1. HfCoNi4 (F-43m), gold substituting for nickel, on 1 of 16 sublattice sites: HISS density of states N(E) averaged over approximately E_F ± 0.4 eV 0.311 states/eV per atom, spin polarization near E_F 9.82 %, total spin magnetic moment of the cell 14.23 Bohr magnetons, maximum local spin moment 1.913 Bohr magnetons
2. Pd2AgSn4 (R-3m), gallium substituting for tin (10-fold site), on 1 of 16 sublattice sites: vdW-DF-cx density of states N(E) averaged over approximately E_F ± 0.4 eV 0.388 states/eV per atom
3. La2SnPbO2 (P4mm): TM (remark: doubtful) density of states N(E) averaged over approximately E_F ± 0.4 eV 0.262 states/eV per atom
4. Zr6GaAl (P-6m2), neutral Al-on-Ga antisite, 48-atom cell: SG4 density of states N(E) averaged over approximately E_F ± 0.4 eV 0.915 states/eV per atom